First-principles data

r2SCAN predicts that BiAlO3 in Pcca has a magnitude of C_Q(Al) of 4.93 MHz and a highest nuclear quadrupole resonance frequency of aluminum of 1.47 MHz.